Calculated properties

- Au5Cu2Ni2 (Imm2): r²SCAN (remark: doubtful: it includes the strain energy of another functional's geometry) energy of mixing from Au5Cu4 and Au5Ni4 in the I4/mmm structure 0.446 meV/atom